hydroxylated α-cristobalite SiO₂(101) (4.9 OH/nm², single silanols), etch step (*CH2)Si(CH3)3 + HF(g) + NH3(g) → *CH3 + NH3(g) + SiF(CH3)3(g) (HF breaking the last Si-C back bond, with NH3 as the proton's relay), supercell cross-section 1.63 nm² by r2SCAN+rVV10 → E_HOMO (slab, before reaction, vs. vacuum) -7.14 eV, lowest unoccupied orbital energy of the initial slab on the absolute vacuum scale -1.37 eV, top of the slab's occupied states relative to vacuum at the end of the step, with any evolved gas removed -7.98 eV, lowest unoccupied eigenvalue of the reacted slab, referenced to the vacuum level, with no gas-phase products present -1.40 eV